Computed values

formula & system & functional & effective coordination number (ECN) of Sc & average length of bonds to Sc [Å] & effective coordination number (ECN) of Hf & average length of bonds to Hf [Å] & effective coordination number (ECN) of Zr & average length of bonds to Zr [Å] \\
\hline
Sc-doped monoclinic Hf$_{0.5}$Zr$_{0.5}$O$_2$ (P21/c) with Sc on 6.25% of cation sites and charge-compensating vacancies on 1.56% of O sites & epitaxially strained to the (111) plane of the polar phase at +1% biaxial strain, in its own lowest-energy orientation, single Hf$_{15}$Zr$_{15}$Sc$_2$O$_{63}$ SQS & r²SCAN+rVV10 & 6.1 & 2.121 & 6.7 & 2.118 & 6.6 & 2.130 \\